Simulation summary

Task: estimate the RPBE//rev-vdW-DF2 result for H2 adsorbed on Ru(10-15) precovered with 2.4 PhEt per nm² (1.69 nm² cell, PhEt: ethylbenzene) (remark: the same calculation in rev-vdW-DF2 missed its lab check on clean surfaces; an adsorbed state may be short-lived; it may split as it lands; the clean surface's cell may differ in width; it binds differently on the clean surface).
Answer: change in adsorption energy from the clean surface (positive if weaker) 0.42 eV

Task: estimate the rev-vdW-DF2 result for CH3CH(CH3)OH adsorbed on Mo(110) precovered with 1.7 C6H6 per nm² (1.75 nm² cell) (remark: this method missed its lab check on clean surfaces; the clean surface's cell may differ in width).
Answer: change in adsorption energy from the clean surface (positive if weaker) 0.19 eV